Within LDA+SOC, yttrium-site tantalum (TaY) in YB2C2 (#127) (site fraction 1/8) is found to have a density of states within about 0.4 eV of the Fermi level of 0.151 states/eV per atom.
Within PET-OMAD-S (machine-learned potential), As substituting for Ge in Ge3C5 (P-43m) (1 in 24) is found to have a substitution energy of 0.80 eV.
Within DFT (r2SCAN), oxygen-site nitrogen (NO) (6-fold site) in barium zirconium oxide (#140) (8.33% N substitution) is found to have a lattice constant a of 5.938 Å, a lattice constant c of 8.527 Å, a mean distance from the doped site to its 2 nearest neighbours of 2.171 Å and a change in volume per atom of 1.036 %.
Within HSEsol, molybdenum chromium oxide (MoCr3O8) (#6) is found to have a largest spin moment on one atom of 2.307 μB.